Computed values

| Crystal | Space group | System | Method | Result |
|---|---|---|---|---|
| SrEuBe2Si2 | P-3m1 | - | r2SCAN | G 55.7 GPa; Young's modulus (Y) 129 GPa |
| hexagonal SrLaAu2Si2 | P-6m2 | no spin | r2SCAN | E_form -0.82 eV per atom |
| tetragonal KLiF2 | I-42d | - | r2SCAN | density ρ 2.53 g/cm³; atomisation energy per atom 4.04 eV per atom |
| triclinic Si7O2N7H3 | P1 | - | PBEsol | density ρ 2.24 g/cm³ |
| monoclinic LiCl·6H2O | C2 | - | r2SCAN+D3 | volume per atom 7.5 Å³/atom |
| BaLu2NiO5 | Immm | - | r2SCAN | net magnetic moment μ 0.00 μ_B/atom |
| orthorhombic Rb2MnO3 | Cmcm | - | r2SCAN+U | largest atomic magnetic moment 2.41 Bohr magnetons; μ_0M 0.00 T; energy gain of the FM state over the most stable alternative spin configuration -12 meV per magnetic atom |
| KNa2Sb | Fm-3m | - | r2SCAN | incompressibility 21 GPa |
| cubic Cs2AgCoCl6 | Fm-3m | - | r2SCAN+rVV10 | net magnetic moment μ 0.00 μ_B/atom |
| trigonal Sb2TeSe | P3m1 | - | r2SCAN+rVV10 | volume per atom 30.2 Å³/atom |
| hexagonal ZrTi2Sb3 | P63/mmc | - | r2SCAN | E_form -0.64 eV per atom |
| cubic Co4Be3Si | Im-3m | - | r2SCAN | G 160 GPa; Young's modulus (Y) 391 GPa |